Calculated properties

β-Ga2O3(010) slab with a fluorinated surface holding 11.6 F per nm², reaction Ga(PEt3)* + 3 F* → Ga vacancy + GaF3(PEt3)(g) at a top Ga atom (originally bonded to 3 F and 2 O), 1.37 nm² cell by RPBE//r2SCAN+rVV10 (remark: not checked against measurements; the surface is metastable, as it has a lower form) -> desorption energy of the etch product 1.81 eV